{"formula": "Zn4Mg3Se3Te4", "sg": "R3m", "xc": "HSE06", "calculated smallest direct gap [eV]": 1.492}